Formula; Symmetry; Theory; Shortest Re–O bond length [Å]; Shortest Ho–O bond length [Å]
Ho5Re2O12; C2/m; r2SCAN; 1.95; 2.18